DFT results

PBEsol gives Mg4CuTl [I422] a bulk modulus of 49 GPa. r2SCAN predicts that InAu2Bi [Pmmn] has a bulk modulus of 85 GPa. r2SCAN gives orthorhombic CsTe [Pbam, #55] a bulk modulus of 13 GPa. PBEsol predicts that MgLuAlO4 [Imma] has a bulk modulus of 150 GPa. PBEsol gives trigonal BaSrAu2P2 [P-3m1, #164] a bulk modulus of 69 GPa. PBEsol gives hexagonal AgCu6Ge [P-6m2, #187] a bulk modulus of 151 GPa. r2SCAN predicts that rhombohedral Pd3SnSe5 [R3, #146] has a bulk modulus of 60 GPa. PBEsol predicts that monoclinic CdSbO2I [P21/m, #11] has a bulk modulus of 58 GPa. PET-MAD-S 1.6 (machine-learned potential) predicts that tetragonal MgScIrPt [P4mm, #99] has a bulk modulus of 146 GPa. PET-MAD-S 1.6 (machine-learned potential) gives hexagonal TaMoC2 [P-6, #174] a bulk modulus of 285 GPa. PBEsol predicts that LiBa2CuBi2 [P-6m2] has a bulk modulus of 36 GPa. PBEsol predicts that tetragonal Ti4Fe [I4/m, #87] has a bulk modulus of 139 GPa.